Computed values

We ran RPA@r²SCAN on tetragonal Zn2SO (P-4m2) (remark: doubtful: the cell and its end members may not have kept one structure) and found that its enthalpy of mixing ΔH_mix from the F-43m end members ZnS and ZnO is 112.6 meV/atom.